Calculated properties

At the RPA+ on HSE06's orbitals level, Sn migration by the vacancy mechanism in SiC (4H, on Si's site, paired with a vacancy of Si, charge 0, unpaired electrons: 2) (remark: The program warned of gap_may_close and lost_moment; this method missed its lab check) shows a barrier height for (0 0 1) in-plane migration of 6.30 eV. According to RPA+ on HSE06's orbitals, migration of the helium interstitial in bulk 2H-moly disulfide (net charge 0) (remark: The program warned of gap_may_close; this method missed its lab check) has a barrier height for (0 0 1) in-plane migration of 0.90 eV. According to r2SCAN, migration of the oxygen interstitial in wurtzite aluminium nitride (doubly negative) has a migration energy for two-dimensional diffusion in the (0 0 1) plane of 1.18 eV and an upper bound to the energy barrier for migration in three dimensions of 1.46 eV. At the r2SCAN level, migration of the Cl_O–V_O pair in rocksalt magnesium monoxide (triply positive) (remark: this method missed its lab check) shows a migration energy for three-dimensional diffusion of 2.17 eV. According to HSE06, Ti migration by the interstitial mechanism in GaAs (space group F-43m) (zinc-blende, charge +2, unpaired electrons: 2) has a migration barrier in all three dimensions of 1.40 eV. At the RPA+ on HSE06's orbitals level, migration of the carbon interstitial in diamond-cubic elemental silicon (net charge 0) (remark: The program warned of gap_may_close) shows a migration energy for three-dimensional diffusion of 0.69 eV. According to HSE06, migration of the fluorine interstitial in zincblende gallium monophosphide (singly negative) has a migration barrier in all three dimensions of 1.09 eV. At the HSE06 level, migration of the gold interstitial in monoclinic hafnium(IV) oxide (triply positive) shows a migration barrier in all three dimensions of 3.87 eV. According to r²SCAN on a learned potential's paths, V_Pt migration in LaPt2B (space group P6_222) (path: the easiest) has an Em of 1.13 eV. According to HSE06, migration of the gold interstitial in orthorhombic disilicon dinitride oxide (singly negative) has an energy barrier for migration along [0 0 1] of 0.57 eV. According to r2SCAN, migration of the platinum interstitial in zircon-type ZrSiO4 (net charge 0) has an energy barrier for migration along [0 0 1] of 0.75 eV and an upper bound to the energy barrier for migration in three dimensions of 2.66 eV. At the HSE06 on a learned potential's paths level, migration of the calcium interstitial in Ca3Ga2O6 (space group I4/mmm) (ion charge: 2, path: the easiest) shows an Em of 0.45 eV. According to CCSD(T) embedded in RPA+, migration of the zinc interstitial in β-gallium sesquioxide (doubly positive) (remark: this method missed its lab check) has a migration energy barrier in the [0 1 0] direction of 0.68 eV. At the r²SCAN on a learned potential's paths level, V_Pb migration in orthorhombic lead(II) zirconate (ion charge: 2, path: the easiest) shows an Em of 2.86 eV. At the r2SCAN level, migration of the gold interstitial in monoclinic zirconium(IV) oxide (triply positive) shows a migration energy for two-dimensional diffusion in the (1 0 0) plane of 3.72 eV and an upper bound to the energy barrier for migration in three dimensions of 3.82 eV. At the r2SCAN level, migration of the Y_Ti–V_Ti pair in rutile titanium(IV) oxide (net charge -5) (remark: The guest and the vacancy have formal charges of one sign, so they may repel, and be kept together only by the definition; this method missed its lab check) shows a migration energy barrier in the [0 0 1] direction of 2.10 eV. According to HSE06, migration of the antimony interstitial in zincblende cadmium(II) telluride (singly positive) (remark: The search reached its limit of time before it had tried every likely hop, so a lower path is likelier than usual) has a migration barrier in all three dimensions of 0.55 eV. At the r2SCAN level, migration of the S_As–V_As pair in zincblende boron monoarsenide (net charge 0) (remark: In r2SCAN the search met a form with two or more host atoms on other elements' sites, 4.0 eV under the path's top; The program warned of excitonic_instability at the lowest form or on the highest hop, so an electronic state may not be the lowest; At the highest saddle the closed shell isn't the lowest electronic state) shows a migration barrier in all three dimensions of 6.45 eV. According to HSE06, As migration by the interstitial mechanism in Al2O3 (space group C2/m) (θ-phase, charge -1) has an energy barrier for migration along [0 1 0] of 0.26 eV. According to CCSD(T) embedded in RPA+, migration of the silver interstitial in α-quartz silicon(IV) oxide (singly positive) (remark: this method missed its lab check) has a migration energy barrier in the [0 0 1] direction of 0.07 eV. At the r²SCAN on a learned potential's paths level, V_O migration in beta-tantalum oxide nitride (ion charge: -2, path: the easiest) shows an Em of 1.08 eV. At the RPA+ on HSE06's orbitals level, migration of the platinum interstitial in zincblende zinc monoselenide (net charge 0) (remark: this method missed its lab check) shows a migration energy for three-dimensional diffusion of 0.68 eV. According to r²SCAN on a learned potential's paths, V_C migration in Y5Al3C4 (space group P4/mbm) (path: the easiest) has an Em of 2.85 eV. According to RPA+ on r²SCAN's orbitals, migration of the cobalt interstitial in fluorite-type calcium difluoride (singly positive, unpaired electrons: 2) (remark: this method missed its lab check) has a migration energy for three-dimensional diffusion of 1.83 eV. According to RPA+ on HSE06's orbitals, migration of the chlorine interstitial in bixbyite yttrium sesquioxide (singly positive) (remark: this method missed its lab check) has a migration energy for three-dimensional diffusion of 1.74 eV. According to RPA+ on HSE06's orbitals, migration of the nitrogen interstitial in garnet Y3Al5O12 (singly negative) (remark: this method missed its lab check) has a migration energy barrier in the [1 1 -1] direction of 0.98 eV. According to r2SCAN, migration of the Mg_La–V_La pair in hexagonal lanthanum sesquioxide (net charge -4) (remark: The guest and the vacancy have formal charges of one sign, so they may repel, and be kept together only by the definition; this method missed its lab check) has a barrier height for (0 0 1) in-plane migration of 1.43 eV. According to HSE06, migration of the zinc interstitial in diamond-cubic germanium (net charge 0) (remark: At the lowest form or the saddle a carrier is only weakly bound, and spreads over much of the supercell) has a migration barrier in all three dimensions of 0.84 eV. According to HSE06, Ni migration by the interstitial mechanism in Sc2O3 (bixbyite, charge +2, unpaired electrons: 2) (remark: this method missed its lab check) has a migration energy for three-dimensional diffusion of 1.89 eV. At the CCSD(T) embedded in RPA+ level, Br migration by the interstitial mechanism in InGaAs2 (ordered zinc-blende, charge +1) (remark: The program warned of gap_may_close; not checked against measurements) shows a barrier height for (0 0 1) in-plane migration of 1.21 eV. At the r2SCAN level, migration of the phosphorus interstitial in ordered zincblende Si0.5Ge0.5 (singly negative) shows a migration energy for three-dimensional diffusion of 0.67 eV. At the HSE06 level, migration of the Cl_Se–V_Se pair in bulk 2H-tungsten(IV) selenide (singly positive) shows a migration energy for two-dimensional diffusion in the (0 0 1) plane of 3.29 eV and a highest transition-state energy among solute hops of 2.86 eV.